C3H10CdNO7P (Cc); r²SCAN+rVV10; distance between the nearest hydrogen and oxygen atoms: 0.97 Å; distance between the nearest nitrogen and hydrogen atoms: 1.04 Å; distance between the nearest hydrogen and carbon atoms: 1.09 Å; distance between the nearest carbon and oxygen atoms: 1.25 Å; distance between the nearest phosphorus and oxygen atoms: 1.52 Å; distance between the nearest cadmium and oxygen atoms: 2.22 Å